{"formula": "In2CrTe6", "sg": "P-1, No. 2", "xc": "r2SCAN+rVV10", "largest atomic magnetic moment [μ_B]": 3.13, "lowest energy among non-FM spin configurations, referenced to FM [meV per magnetic atom]": -2}
{"formula": "pyrochlore TlTaO3", "xc": "r²SCAN", "cell volume per atom [Å^3/atom]": 15.2}